Simulation summary

| Formula | Space group | System | Theory | Result |
|---|---|---|---|---|
| AlN | - | Sc–vacancy defect pair (ScAl–VN), charge 0, spin 1/2, about Cs symmetry, nucleus: Al with 4 N at 1.87 to 1.90 Å, 5.35 Å from the atom with the most spin, mean of 2 alike | PBEsol on HSE06 geometries | quadrupole coupling constant C$_{Q}$(²⁷Al) 2.00 MHz; site spin magnetisation (Voronoi-cell integration) 0.009 electrons |
| alpha-Al$_{2}$O$_{3}$ | R$\bar{3}$c, #167 | Rh at an interstitial site (Rh$_\text{i}$), charge +2, spin 1/2, about Ci symmetry, nucleus: Al with 6 O at 1.80 to 2.10 Å, 2.86 Å from the atom with the most spin, mean of 2 alike | PBEsol on HSE06 geometries | quadrupole coupling constant C$_{Q}$(²⁷Al) 2.63 MHz; site spin magnetisation (Voronoi-cell integration) -0.001 electrons |
| 4H-SiC | P63mc | Al on Si's site next to C on Si's site, 4H polytype, charge 0, spin 1/2, on the quasi-cubic site of Si and the quasi-cubic site of Si, about C1 symmetry, nucleus: Al with 4 C at 1.95 to 2.16 Å, part of the defect, 2.16 Å from the atom with the most spin | HSE06 | quadrupole coupling constant C$_{Q}$(²⁷Al) 14.8 MHz; electric field gradient asymmetry parameter 0.07; site spin magnetisation (Voronoi-cell integration) 0.048 electrons; s-orbital spin population in the atom's PAW sphere -0.004 electrons; l = 1 component of the spin population in the atom's PAW sphere 0.025 electrons; d-projected spin magnetization within the atom's PAW sphere 0.012 electrons |